Computed values

Co2NiSi6 in Immm, at 8 GPa
functional: PBEsol
volume: 12.2 Å³/atom

Ga3Al3NAs5 in Pmm2, +0.8% biaxial strain in the (001) plane
functional: GFN1-xTB (tight binding)
volume: 20.8 Å³/atom

Mn-Fe-Co-Ni compound MnFeCo₃Ni₃ in P-4m2
functional: PET-OMat-S (machine-learned potential)
volume: 11.1 Å³/atom

ordered Cd₀.₂₅Zn₀.₇₅S in P3m1
functional: PBE
volume: 21.6 Å³/atom